Calculated properties

When rhombohedral V3PO7 (R3m) is calculated with PBEsol (remark: without LO-TO splitting), the highest optical phonon frequency at Γ is 1071 cm^-1.
When rhombohedral TlAsTe2 (R3m) is calculated with PET-OMat-S (machine-learned potential) (remark: without LO-TO splitting), the highest optical phonon frequency at Γ is 174 cm^-1.
We ran PBEsol on tetragonal Au5Ag2Cu (I4/mmm) (remark: without LO-TO splitting) and found that its highest optical phonon frequency at Γ is 167 cm^-1.
When AgCu9 (P4/m) is calculated with PBEsol (remark: without LO-TO splitting), the highest optical phonon frequency at Γ is 247 cm^-1.
We ran PBEsol on hexagonal Mn5Si (P-62m) (remark: without LO-TO splitting) and found that its highest optical phonon frequency at Γ is 416 cm^-1.
When rhombohedral HgGe2S2 (R-3m) is calculated with PET-OMAD-S (machine-learned potential) (remark: without LO-TO splitting), the highest optical phonon frequency at Γ is 331 cm^-1.
When MoSi3C4 (Cm) is calculated with PET-OMat-S (machine-learned potential) (remark: without LO-TO splitting), the highest optical phonon frequency at Γ is 765 cm^-1.
When monoclinic ordered Cd0.8Hg0.2S0.8Te0.2 (Cm) is calculated with Stillinger-Weber (force field) (remark: without LO-TO splitting), the highest optical phonon frequency at Γ is 372 cm^-1.
When tetragonal CaAu2GaAl (I-4m2) is calculated with SevenNet-0 (machine-learned potential) (remark: without LO-TO splitting), the highest optical phonon frequency at Γ is 193 cm^-1.
When rhombohedral CaCoNi2Ga4 (R-3m) is calculated with MACE-MPA-0 (machine-learned potential) (remark: without LO-TO splitting), the highest optical phonon frequency at Γ is 206 cm^-1.
We ran PBEsol on GaAlS2Se (Cm) (remark: without LO-TO splitting) and found that its highest optical phonon frequency at Γ is 486 cm^-1.
When tetragonal Mg4Ag3 (I4/mmm) is calculated with PBEsol (remark: without LO-TO splitting), the highest optical phonon frequency at Γ is 260 cm^-1.
When trigonal Pt7Ni2 (P-31m) is calculated with PET-OMat-S (machine-learned potential) (remark: without LO-TO splitting), the highest optical phonon frequency at Γ is 202 cm^-1.
When monoclinic Pt7Sn3 (C2/m) is calculated with PET-OMat-S (machine-learned potential) (remark: without LO-TO splitting), the highest optical phonon frequency at Γ is 169 cm^-1.
When tetragonal Cs2TlVSe4 (I-42m) is calculated with PBEsol (remark: without LO-TO splitting), the highest optical phonon frequency at Γ is 381 cm^-1.
When monoclinic Ga2AlAs3 (C2) is calculated with LDA (remark: without LO-TO splitting), the highest optical phonon frequency at Γ is 366 cm^-1.
We ran rVV10 on Hf2VSnSe8 (P2/m) (remark: not the ground state; without LO-TO splitting) and found that its highest optical phonon frequency at Γ is 226 cm^-1.
We ran PBEsol on orthorhombic FeIr2Rh (Pmm2) (remark: not the ground state; without LO-TO splitting) and found that its highest optical phonon frequency at Γ is 232 cm^-1.
When rhombohedral ZnInPS (R3m) is calculated with PBEsol (remark: without LO-TO splitting), the highest optical phonon frequency at Γ is 342 cm^-1.
When hexagonal TaRuCo (P6_3/mmc) is calculated with MACE-MPA-0 (machine-learned potential) (remark: without LO-TO splitting), the highest optical phonon frequency at Γ is 231 cm^-1.
When Zr6Fe7 (R-3m) is calculated with PET-OMat-S (machine-learned potential) (remark: without LO-TO splitting), the highest optical phonon frequency at Γ is 270 cm^-1.
We ran PBEsol on monoclinic Pd4CuSn (C2/m) (remark: without LO-TO splitting) and found that its highest optical phonon frequency at Γ is 221 cm^-1.
We ran r2SCAN on orthorhombic BaCuGa2 (Cmcm) (remark: without LO-TO splitting) and found that its highest optical phonon frequency at Γ is 209 cm^-1.
We ran MEAM (force field) on orthorhombic TiNiAl2 (Cmcm) (remark: doubtful: it relaxed to a cell whose proportions differ from the given one's by over 8%; without LO-TO splitting) and found that its highest optical phonon frequency at Γ is 438 cm^-1.
We ran r2SCAN on MnCo4Al5 (P4/mmm) (remark: doubtful; without LO-TO splitting) and found that its highest optical phonon frequency at Γ is 394 cm^-1.
When monoclinic V6Mo2Mn (C2/m) is calculated with MACE-MPA-0 (machine-learned potential) (remark: without LO-TO splitting), the highest optical phonon frequency at Γ is 278 cm^-1.
We ran PBEsol on ScNbO4 (C2/m) (remark: without LO-TO splitting) and found that its highest optical phonon frequency at Γ is 850 cm^-1.
We ran PBEsol on hexagonal RuAl6Si2 (P-62m) (remark: without LO-TO splitting) and found that its highest optical phonon frequency at Γ is 359 cm^-1.
When tetragonal MgSeO4 (I-4) is calculated with MACE-MPA-0 (machine-learned potential) (remark: without LO-TO splitting), the highest optical phonon frequency at Γ is 851 cm^-1.
When rhombohedral CaAg2Ga (R-3m) is calculated with PET-OMat-S (machine-learned potential) (remark: without LO-TO splitting), the highest optical phonon frequency at Γ is 180 cm^-1.
We ran MACE-MPA-0 (machine-learned potential) on tetragonal HfGeO4 (I4_1/amd) (remark: without LO-TO splitting) and found that its highest optical phonon frequency at Γ is 867 cm^-1.
We ran SevenNet-0 (machine-learned potential) on tetragonal Ni5Ga2Sb (I4/mmm) (remark: without LO-TO splitting) and found that its highest optical phonon frequency at Γ is 249 cm^-1.